Relaxed structures from a DFT study of these cases:
- Mo in place of one Ni atom 1.4 Å below the Al-terminated NiAl(100) surface
- Mo in place of one Ni atom 4.3 Å below the Al-terminated NiAl(100) surface

They can include metastable forms, forms that only their symmetry keeps from distorting, and reference structures, such as a clean host or a free molecule. Many lattices were held, and may come from another functional. Learned potentials proposed many of the starting structures, and made any amorphous part.

A slab (40 Al, 1 Mo and 31 Ni atoms), relaxed in rev-vdW-DF2 with the first 24 atoms held:
72
Lattice="8.1419 0 0 0 8.1419 0 0 0 25" pbc="T T F"
Al 2.035 0 5.5
Al 6.106 0 5.5
Al 0 2.035 5.5
Al 4.071 2.035 5.5
Al 2.035 4.071 5.5
Al 6.106 4.071 5.5
Al 0 6.106 5.5
Al 4.071 6.106 5.5
Ni 0 0 6.939
Ni 4.071 0 6.939
Ni 2.035 2.035 6.939
Ni 6.106 2.035 6.939
Ni 0 4.071 6.939
Ni 4.071 4.071 6.939
Ni 2.035 6.106 6.939
Ni 6.106 6.106 6.939
Al 2.035 0 8.379
Al 6.106 0 8.379
Al 0 2.035 8.379
Al 4.071 2.035 8.379
Al 2.035 4.071 8.379
Al 6.106 4.071 8.379
Al 0 6.106 8.379
Al 4.071 6.106 8.379
Ni 0 0 9.841
Ni 4.071 0 9.849
Ni 2.033 2.038 9.833
Ni 6.109 2.038 9.833
Ni 0 4.071 9.843
Ni 4.071 4.071 9.841
Ni 2.033 6.104 9.833
Ni 6.109 6.104 9.833
Al 2.027 0 11.255
Al 6.115 0 11.255
Al 0 2.043 11.264
Al 4.071 2.044 11.255
Al 2.029 4.071 11.264
Al 6.114 4.071 11.264
Al 0 6.099 11.264
Al 4.071 6.098 11.255
Ni 4.071 0 12.645
Ni 0 0 12.688
Ni 2.037 2.035 12.675
Ni 6.105 2.035 12.675
Ni 4.071 4.071 12.688
Ni 2.037 6.107 12.675
Ni 6.105 6.107 12.675
Ni 0 4.071 12.75
Al 2.036 0 14.119
Al 6.106 0 14.119
Al 0 2.021 14.145
Al 4.071 2.035 14.119
Al 2.051 4.071 14.145
Al 6.092 4.071 14.145
Al 0 6.121 14.144
Al 4.071 6.106 14.119
Ni 4.071 0 15.521
Ni 0 0 15.606
Ni 2.064 2.007 15.604
Ni 6.078 2.008 15.605
Ni 4.071 4.071 15.607
Ni 2.064 6.135 15.605
Ni 6.079 6.135 15.604
Mo 0 4.071 15.833
Al 2.098 0 17.015
Al 6.044 0 17.015
Al 4.071 1.972 17.015
Al 4.071 6.169 17.015
Al 0 1.891 17.059
Al 2.18 4.071 17.059
Al 5.963 4.072 17.059
Al 0 6.251 17.059

A slab (40 Al, 1 Mo and 31 Ni atoms), relaxed in rev-vdW-DF2 with the first 24 atoms held:
72
Lattice="8.1419 0 0 0 8.1419 0 0 0 25" pbc="T T F"
Al 2.035 0 5.5
Al 6.106 0 5.5
Al 0 2.035 5.5
Al 4.071 2.035 5.5
Al 2.035 4.071 5.5
Al 6.106 4.071 5.5
Al 0 6.106 5.5
Al 4.071 6.106 5.5
Ni 0 0 6.939
Ni 4.071 0 6.939
Ni 2.035 2.035 6.939
Ni 6.106 2.035 6.939
Ni 0 4.071 6.939
Ni 4.071 4.071 6.939
Ni 2.035 6.106 6.939
Ni 6.106 6.106 6.939
Al 2.035 0 8.379
Al 6.106 0 8.379
Al 0 2.035 8.379
Al 4.071 2.035 8.379
Al 2.035 4.071 8.379
Al 6.106 4.071 8.379
Al 0 6.106 8.379
Al 4.071 6.106 8.379
Ni 0 0 9.826
Ni 2.051 2.051 9.829
Ni 6.091 2.051 9.829
Ni 4.071 4.071 9.829
Ni 2.051 6.091 9.829
Ni 6.091 6.091 9.829
Ni 4.071 0 9.853
Ni 0 4.071 9.853
Al 2.075 0 11.25
Al 6.067 0 11.25
Al 4.071 2.043 11.286
Al 0 2.075 11.25
Al 2.043 4.071 11.286
Al 6.099 4.071 11.286
Al 0 6.067 11.25
Al 4.071 6.099 11.286
Ni 4.071 0 12.74
Ni 2.053 2.054 12.731
Ni 6.089 2.054 12.73
Ni 0 4.071 12.74
Ni 4.071 4.071 12.729
Ni 2.054 6.089 12.731
Ni 6.089 6.089 12.732
Mo 0 0 12.754
Al 2.078 0 14.248
Al 6.064 0.002 14.248
Al -0.001 2.078 14.248
Al 4.071 2.053 14.214
Al 2.052 4.071 14.214
Al 6.09 4.072 14.214
Al 0.001 6.064 14.248
Al 4.071 6.091 14.214
Ni 4.072 0.001 15.685
Ni 0 4.071 15.686
Ni 0.001 8.141 15.717
Ni 2.059 2.059 15.752
Ni 6.082 2.062 15.757
Ni 4.071 4.072 15.77
Ni 2.061 6.082 15.756
Ni 6.085 6.085 15.751
Al 2.035 0 17.077
Al 6.108 0.001 17.078
Al 0 2.034 17.078
Al 4.069 2.02 17.11
Al 2.019 4.07 17.11
Al 6.123 4.074 17.11
Al 0.001 6.108 17.078
Al 4.074 6.124 17.11
